ordered ZnGa0.5Al1.5O4 (space group R-3m, No. 166), neutral O vacancy (V_{O}) (next to 3 Al and 1 Zn), 28-atom cell, from the pure elements; BLYP; formation energy E_f 6.1 eV
GaAlInP2As (space group Cm); GGA-PBEsol; enthalpy of formation -0.3 eV/atom
alpha-NaFeO2-type BiKS2, (10-10) facet, 7.2 Å film; PBE+D3; ionisation energy 4.2 eV
HfCdZnGeO6 (space group R3, No. 146); MACE-MPA-0+D3(BJ) (machine-learned potential); bulk elastic modulus 187 GPa
TiNb2C3 (space group Immm, No. 71), (010) facet, 4.4 Å film; GGA-PBE; vacuum work function 3.5 eV
ordered PbHf0.25Zr0.75S3 (space group Pm, No. 6); GGA-PBE (remark: doubtful: it includes the strain energy of another functional's geometry); mixing enthalpy with respect to Pnma PbZrS3 and Pnma PbHfS3 0.289 meV per atom
Ge2PBr, nanosheet; GGA-PBEsol; EA 4.4 eV
Sn2Ge3Si3 (space group Pm), neutral Ge vacancy (next to 2 Ge and 2 Si), 32-atom cell, from the pure elements; WC (remark: doubtful: it includes the strain energy of another functional's geometry); formation energy E_f 0.9 eV
3C-SiC (space group F-43m), (110) surface, 10.8 Å film, hydrogen-capped; GGA-PBE; EA 3.3 eV
Mn3Nb3Li4Te2O16 (space group Cm, No. 8), neutral O vacancy (V_{O}) (site 2 of 12), 28-atom cell; GGA-PBE (remark: not the ground state; doubtful: the moment doesn't fit the electron count, so bands are partly filled on this k-mesh); theoretical highest occupied to lowest unoccupied eigenvalue gap 0.000 eV; theoretical largest energy gap near the Fermi level 0.247 eV
NbCoPb (space group F-43m); GGA-PBEsol; lattice constant a 5.977 Å; density 11.17 g/cm^3; mean distance to the closest neighbouring atom 2.588 Å; minimum interatomic distance 2.588 Å
InAlN2 (space group R3m), (11-20) surface, 5.0 Å film; GGA-PBEsol; EA 4.5 eV
ScTaC2 (space group R-3m), S substituting for C, 1 in 14; MACE-MPA-0 (machine-learned potential); ΔE_sub -1.0 eV
zinc-blende Si0.5Ge0.5; GFN1-xTB (tight binding); bulk elastic modulus 76 GPa
ordered In0.25Ga0.25Al0.5Sb (space group R3m, No. 160), (11-20) facet, 6.6 Å film; GGA-PBEsol; specific surface energy 0.6 J/m2
Ti3TaSi4 (space group Pmmm, No. 47), substitutional Zr impurity at the Ta site (Zr_{Ta}), 1 in 4; vdW-DF-C09; DOS near EF (about ±0.4 eV) 0.603 states/eV per atom
O1-NiO2 (space group P-3m1, No. 164), substitutional Au impurity at the Ni site (Au_{Ni}), under -0.5% of biaxial strain in the (0001) plane, 1 in 9; LDA+U (remark: doubtful: it relaxed to a cell whose proportions differ from the given one's by over 8%); theoretical largest energy gap near the Fermi level 0.967 eV; theoretical highest occupied to lowest unoccupied eigenvalue gap 0.000 eV
anti-CdI2-type Ta2C, substitutional P impurity at the C site (P_{C}), 1 in 9; rev-vdW-DF2; DOS near EF (about ±0.4 eV) 0.313 states/eV per atom
zinc-blende ZnSe, (110) facet, 10.0 Å film; BLYP+D3(BJ); specific surface energy 0.8 J/m2 [measured: surface energy = 0.6 J/m² ((110) face, fracture energy, fracture experiments)]
Al4AgCo (space group R-3m, No. 166), substitutional Pd impurity at the Co site (Pd_{Co}), 1 in 4; PET-OMat-S (machine-learned potential); ΔE_sub -0.8 eV
PbSrPI (space group R3m, No. 160), nanosheet, 2 layers; rev-vdW-DF2; mean distance to the closest neighbouring atom 2.998 Å; thickness between the outermost atoms 13.67 Å; average interlayer spacing 8.423 Å
NbW2 (space group P-3m1); LDA; DOS near EF (about ±0.4 eV) 0.472 states/eV per atom
CoNiAs2 (space group P-3m1), (11-20) surface, 5.4 Å film; GGA-PBEsol; DOS near EF (about ±0.2 eV) 0.786 states/eV per atom
wurtzite BN, (10-10) facet, 8.8 Å film; PW91; theoretical Eg 3.8 eV [measured: bulk BN (hexagonal, P63/mmc): band gap = 5.96 eV]
α-In2CdSe4, neutral Se vacancy (V_{Se}), 28-atom cell; HSE06@PBE; theoretical largest energy gap near the Fermi level 1.883 eV; theoretical highest occupied to lowest unoccupied eigenvalue gap 1.883 eV [measured: undoped In2CdSe4 (α, P-42m): band gap = 1.55 eV (indirect, photoconductivity)]
CdPbSe2 (space group P4/mmm); GGA-PBEsol (remark: doubtful: it includes the strain energy of another functional's geometry); mixing enthalpy with respect to Fm-3m PbSe and Fm-3m CdSe 51.44 meV per atom
Cd2AsBr (space group P3m1, No. 156), substitutional Sb impurity at the Cd site (Sb_{Cd}) (4-fold site), 1 in 18; GGA-PBEsol; ΔE_sub 1.0 eV
orthorhombic NiSi (space group Pnma, No. 62), (001) facet, 5.6 Å film; r²SCAN; vacuum work function 4.3 eV [measured: NiSi (Pnma): work function = 4.82 eV]
Zn4MgCaAs4 (space group P-1, No. 2); HSE03; theoretical largest energy gap near the Fermi level 0.611 eV; theoretical highest occupied to lowest unoccupied eigenvalue gap 0.611 eV
TaWMoP3 (space group P3m1), neutral W-on-Ta antisite, 24-atom cell; GGA-PBE; DOS near EF (about ±0.4 eV) 0.423 states/eV per atom
GeSSe (space group P3m1, No. 156), nanosheet, 3 layers; LDA (remark: doubtful); vacuum work function 6.0 eV
CoRh (space group P-6m2, No. 187), (11-20) facet, 5.2 Å film; GGA-PBEsol; mean distance to the closest neighbouring atom 2.434 Å; separation of the film's two opposite outermost atomic planes 3.948 Å; minimum interatomic distance 2.385 Å